According to DFT (r2SCAN), the (111) surface plane of Ag3BiO4 in P-43n (outermost layer half a layer of Bi, subsurface 3 O) has a vacuum work function of 4.77 eV.